{"formula": "InMoO₃", "sg": "No. 2", "xc": "r2SCAN", "energy of formation [eV per atom]": -1.74}
{"formula": "SrMg4", "sg": "P4/nmm", "case": "no spin", "xc": "r2SCAN", "energy of formation [eV per atom]": -0.03}
{"formula": "NiPtS₂", "sg": "No. 26", "xc": "r2SCAN+rVV10", "energy of formation [eV per atom]": -0.48}
{"formula": "TiMo₂N₄", "sg": "No. 58", "xc": "BEEF-vdW", "energy of formation [eV per atom]": -0.79}
{"formula": "SrZn₂AsP", "sg": "No. 107", "xc": "r2SCAN", "energy of formation [eV per atom]": -0.74}
{"formula": "SrCrSnAs2", "sg": "Pbcm", "xc": "r2SCAN+rVV10", "energy of formation [eV per atom]": -0.67}
{"formula": "NaSr7Ti4V4N16", "sg": "Cm", "case": "no spin", "xc": "r2SCAN", "energy of formation [eV per atom]": -1.39}
{"formula": "Fe₂O(PO₄)", "sg": "No. 109", "xc": "r2SCAN+U", "energy of formation [eV per atom]": -2.08}
{"formula": "MgIn₂Sb₂", "sg": "No. 166", "xc": "r2SCAN+rVV10", "energy of formation [eV per atom]": -0.20}
{"formula": "ZnTi₂Se₄", "sg": "No. 227", "xc": "r2SCAN", "energy of formation [eV per atom]": -1.18}
{"formula": "HfTi₃O₅", "sg": "No. 44", "xc": "r2SCAN+U", "energy of formation [eV per atom]": -2.87}
{"formula": "Ba₂Ru₂ZnSb₄", "sg": "No. 113", "xc": "r2SCAN", "energy of formation [eV per atom]": -0.55}
{"formula": "TaVSbTe6", "sg": "P2", "xc": "r2SCAN+rVV10", "energy of formation [eV per atom]": -0.28}
{"formula": "LiCa₃RuO₆", "sg": "No. 167", "xc": "r2SCAN", "energy of formation [eV per atom]": -2.52}
{"formula": "Ca₂CuTeO₆", "sg": "No. 14", "xc": "r2SCAN", "energy of formation [eV per atom]": -2.03}
{"formula": "Cu₂Sn₂O₅", "sg": "No. 7", "xc": "r2SCAN+rVV10", "energy of formation [eV per atom]": -1.42}